{"formula": "Ba2HfO4", "sg": "#139", "xc": "G0W0 from r²SCAN, before the exciton", "calculated Eg (G0W0, no excitonic correction) [eV]": 5.33}
{"formula": "AlSbO4", "sg": "Pbcn", "xc": "G0W0 from r²SCAN, before the exciton", "calculated Eg (G0W0, no excitonic correction) [eV]": 4.18}
{"formula": "Ti4SnO10", "sg": "#2", "xc": "G0W0 from r²SCAN, before the exciton", "calculated Eg (G0W0, no excitonic correction) [eV]": 3.53}
{"formula": "LiAgF2", "sg": "R-3m", "xc": "G0W0 from r²SCAN, before the exciton", "calculated Eg (G0W0, no excitonic correction) [eV]": 3.74}
{"formula": "In2GeTe", "sg": "I-42d", "xc": "G0W0 from r²SCAN, before the exciton", "calculated Eg (G0W0, no excitonic correction) [eV]": 0.44}
{"formula": "tetralithium pyrophosphate", "sg": "#2", "xc": "G0W0 from r²SCAN, before the exciton", "calculated Eg (G0W0, no excitonic correction) [eV]": 9.62}
{"formula": "Ag2ZnSnTe4", "sg": "I-4", "xc": "G0W0 from r²SCAN, before the exciton", "calculated Eg (G0W0, no excitonic correction) [eV]": 0.87}
{"formula": "6H-carborundum", "sg": "#186", "xc": "G0W0 from r²SCAN, before the exciton", "calculated Eg (G0W0, no excitonic correction) [eV]": 3.26}
{"formula": "CsK2PdF5", "sg": "#127", "xc": "G0W0 from r²SCAN, before the exciton", "calculated Eg (G0W0, no excitonic correction) [eV]": 6.43}
{"formula": "Ca3SbBO3", "sg": "#194", "xc": "G0W0 from r²SCAN, before the exciton", "calculated Eg (G0W0, no excitonic correction) [eV]": 3.65}
{"formula": "Ba3W2O9", "sg": "#167", "xc": "G0W0 from r²SCAN, before the exciton", "calculated Eg (G0W0, no excitonic correction) [eV]": 5.64}
{"formula": "double perovskite Ba2ScNbO6", "xc": "G0W0 from r²SCAN, before the exciton", "calculated Eg (G0W0, no excitonic correction) [eV]": 4.64}